{"formula": "magnesium mercury zinc selenide Mg2HgZnSe4", "sg": "Pmm2", "xc": "DFT-PBEsol", "CBM effective mass [m0]": 0.11}